Computed values

La1 Na1 O6 Tc2 (Pmn21, #31) was studied in r²SCAN, where its net moment equals 0.00 μB/atom. Ag5 Ba1 (P6/mmm, #191) was studied in r2SCAN+rVV10, where its net moment equals 0.00 μB/atom. Ir1 La2 Si3 (P6/mmm, #191) was studied in PBE, where its net moment equals 0.00 μB/atom. CaZn2P2 (P-3m1) was studied in r²SCAN, where its net moment equals 0.00 μB/atom.